{"compound": "Pt2EuS2Se", "space_group": "P41212", "method": "PBE+U", "largest spin moment on one atom [μB]": 6.750}